Simulation summary

We ran HSE06+BSE on Mg2 O7 Sr1 Zr2 (Imm2, no. 44) and found that its ground-state direct-exciton binding energy is 0.641 eV, its spectral position of the lowest-energy bright exciton is 4.710 eV and its n_BSE(589 nm) is 2.013.

We ran G0W0+BSE on tetragonal strontium zirconium trioxide (I4/mcm, no. 140) and found that its ground-state direct-exciton binding energy is 0.565 eV and its n_BSE(589 nm) is 2.165.

We ran HSE06+BSE on alpha-perfluoromethane (C2/c, no. 15) and found that its ground-state direct-exciton binding energy is 3.405 eV, its spectral position of the lowest-energy bright exciton is 9.573 eV and its n_BSE(589 nm) is 1.336.

We ran HSE06+BSE on TiGe3O8 (C2/m) and found that its ground-state direct-exciton binding energy is 0.711 eV and its n_BSE(589 nm) is 2.153.

When SrCO3 (R3m) is calculated with HSE06+BSE, the ground-state direct-exciton binding energy is 2.172 eV and the n_BSE(589 nm) is 1.762. In the lab, SrCO3 (aragonite type, Pnma) shows a refractive index of 1.62 (average over the principal directions).

We ran HSE06+BSE on helium (Pm3̄n, no. 223) and found that its ground-state direct-exciton binding energy is 4.812 eV, its spectral position of the lowest-energy bright exciton is 13.20 eV and its n_BSE(589 nm) is 1.054.

When F1 H3 K4 (I4/mmm, no. 139) (at 6 GPa) is calculated with HSE06+BSE, the ground-state direct-exciton binding energy is 0.852 eV, the spectral position of the lowest-energy bright exciton is 3.959 eV and the n_BSE(589 nm) is 1.847.

When KTaO3 (R-3) is calculated with HSE06+BSE, the ground-state direct-exciton binding energy is 1.663 eV, the spectral position of the lowest-energy bright exciton is 4.701 eV and the n_BSE(589 nm) is 1.938. Measurements on KTaO3 (cubic perovskite, Pm-3m) find a refractive index of 2.24 (at 633 nm, 298 K).

When hafnium(IV) silicate (I4₁/amd, no. 141) is calculated with HSE06+BSE, the ground-state direct-exciton binding energy is 1.007 eV, the spectral position of the lowest-energy bright exciton is 6.612 eV and the n_BSE(589 nm) is 2.020.

We ran HSE06+BSE on O3 Sn1 Ti1 (P2₁/m, no. 11) and found that its ground-state direct-exciton binding energy is 0.440 eV, its spectral position of the lowest-energy bright exciton is 2.780 eV and its n_BSE(589 nm) is 2.555.

When smithsonite (zinc(II) carbonate) (R3̄c, no. 167) (at 4.5 GPa) is calculated with HSE06+BSE, the ground-state direct-exciton binding energy is 1.603 eV, the spectral position of the lowest-energy bright exciton is 6.076 eV and the n_BSE(589 nm) is 1.845. When ZnCO3 (R-3c) at ambient pressure is measured, the refractive index is 1.7.

We ran HSE06+BSE on delafossite CuAlO2 (R-3m) (+1% biaxial strain in the (10-10) plane) (remark: doubtful: the reference from which the result counts may be unsound) and found that its ground-state direct-exciton binding energy is 0.646 eV.